Computed values

AlAs3Ga3P [Amm2, No. 38], (001)-plane biaxial strain: -0.75% by LAK → volume 22.9 Å³ per atom
PbZn5S4Te2 [Cm] by PBEsol → volume 23.8 Å³ per atom